Computed values

## W$_{2}$SSe$_{3}$ (P$\bar{6}$m2, no. 187)
rev-vdW-DF2 results
average volume per atom: 20 Å³/atom